DFT results

compound	space group	method	surface energy [J/m²]
F5KSi(201) slab	Cm	r²SCAN+rVV10	0.17